ZrSiTe (space group P4/nmm)
functional: r2SCAN+D4
formation energy: -0.91 eV/atom